Simulation summary

When Al8YSr3 in P3m1, No. 156 is calculated with vdW-DF-C09 (remark: doubtful: it includes the strain energy of another functional's geometry), the formation enthalpy is -0.38 eV/atom.
We ran rSCAN on Pb3SSe2 in P-3m1, No. 164 and found that its cell volume per atom is 28.4 Å3/atom.
In the lab, HfO2 (P21/c) shows a band gap of 5.7 eV (monoclinic). When monoclinic hafnium dioxide in P21/c, No. 14 is calculated with r²SCAN, the theoretical band-gap energy is 4.59 eV.
When Sc3SiO in P4/mbm, No. 127 is calculated with r²SCAN, the cell volume per atom is 16.0 Å3/atom.
When Sc2S2Te in Immm is calculated with PBEsol, the reciprocal of the direction-averaged inverse hole effective mass is 0.247 m_0, the Hill-averaged shear modulus GH is 32.25 GPa, the polycrystalline Young's modulus (Hill) is 80.49 GPa, the ν_VRH is 0.248 and the longitudinal wave velocity of the polycrystalline aggregate is 4.988 km/s.
We ran r²SCAN on Sr5SeS3Te in Cm, No. 8 and found that its formation enthalpy is -2.34 eV/atom.
When Ir2Mo5Ti in P-4m2, No. 115 is calculated with MACE-MPA-0 (machine-learned potential), the K0 is 237 GPa.
We ran r2SCAN+SOC on In2ZnRh2La in Cccm, No. 66 (remark: doubtful) and found that its N(E) within ~0.4 eV of EF is 0.620 states/eV per atom.
We ran MS2 on TiAu2Cu in P4mm and found that its theoretical band-gap energy is 0.00 eV.
We ran MACE-MPA-0 (machine-learned potential) on Li2KCsO2 in Cm, No. 8 and found that its K0 is 27 GPa.
We ran optB88-vdW on LaPd4Cu in Cmmm (remark: doubtful: it includes the strain energy of another functional's geometry) and found that its formation enthalpy is -0.60 eV/atom.
We ran PBEsol on MgAlInSe4 in Imma (remark: doubtful) and found that its reciprocal of the direction-averaged inverse hole effective mass is 0.677 m_0.
When LuTiAl6 in P-6m2 is calculated with PET-OMat-S (machine-learned potential), the elastic stiffness constant C44 is 63.65 GPa, the ν_VRH is 0.224, the longitudinal wave velocity of the polycrystalline aggregate is 5.839 km/s, the transverse wave speed cT in a polycrystalline solid is 3.481 km/s and the ΘD (elastic) is 444.2 K.
We ran AK13 on MgZnGeSiP4 in I-4 and found that its reciprocal of the direction-averaged inverse hole effective mass is 0.482 m_0.
We ran TM on Pt4S2Se5Te in P3m1, No. 156 ((0001)-plane biaxial strain: +1.5%, cell clamped out of plane) and found that its N(E) within ~0.4 eV of EF is 0.272 states/eV per atom.
We ran HSE06 on PdPtSe4 in P21/c, No. 14 ((001) in-plane biaxial strain of +1.5%) and found that its theoretical minimum direct band gap is 1.379 eV.
We ran LDA on CoIrNb in P63/mmc, No. 194 (uniaxially strained by +2.4% along [11-20]) and found that its N(E) within ~0.2 eV of EF is 0.768 states/eV per atom, its strain energy per atom is 8.893 meV/atom and its tension-positive uniaxial stress is 9.024 GPa.
In the lab, Mg2GeO4 (spinel, Fd-3m) shows an optical gap of 5.1 eV (film, spectroscopic ellipsometry). We ran HSE06 on Mg2GeO4 in Fddd and found that its theoretical minimum direct band gap is 5.015 eV.
When Al2Sr3As3P in C2, No. 5 is calculated with PBEsol, the lowest optical-branch frequency at the BZ center (negative for an imaginary mode) is 56.08 cm^-1.
As measured, ZnTe (F-43m) has an electronic permittivity of 7.28 (sphalerite) and a refractive index of 3.06 (zincblende, single crystal, at 589 nm, 298 K). When zinc telluride (ZnTe) is calculated with PBEsol (remark: doubtful), the orientationally averaged electronic relative permittivity εr,∞ is 9.100 and the long-wavelength refractive index n∞ averaged over polarisation directions is 3.017.
We ran HSE06 on CaMgBiH in P4/nmm and found that its formation enthalpy is -0.61 eV/atom.
We ran r2SCAN+SOC on Cs2ZnCl5 in P4/mmm and found that its cell volume per atom is 32.2 Å3/atom.
When SbAs3S2Se4 in Cm is calculated with r2SCAN+D3(BJ), the formation enthalpy is -0.17 eV/atom.
We ran HSE12s on ZrSrTeO6 in P312, No. 149 and found that its theoretical band-gap energy is 4.90 eV.
When InGa5Te3Se3 in Cm is calculated with HSE06+D3(BJ), the K0 is 31 GPa.
When Pb3SnO6 in R3, No. 146 is calculated with r²SCAN, the transverse wave speed cT in a polycrystalline solid is 1.405 km/s and the ΘD (elastic) is 175.0 K.
When LiGeN in P63mc, No. 186 is calculated with r2SCANh, the theoretical minimum direct band gap is 3.324 eV.
We ran PBEsol on gamma-Si3N4 in Fd-3m (+3.6% shear strain between [001] and [110]) and found that its strain energy per atom is 11.12 meV/atom and its shear stress τ is 11.93 GPa.
We ran PBEsol on LaCuSn in P63mc (remark: without LO-TO splitting) and found that its top zone-centre optical mode is 175 cm^-1.
We ran r2SCAN+D3(BJ)-ATM on BiBaAsB2O7 in R3, No. 146 and found that its formation enthalpy is -2.25 eV/atom.
When Pb2Cu2ScCa in P-3m1, No. 164 is calculated with LDA, the cell volume per atom is 20.6 Å3/atom.
We ran PET-MAD-S 1.6 (machine-learned potential) on Mo3WNb4 in P4/mmm, No. 123 and found that its K0 is 152 GPa.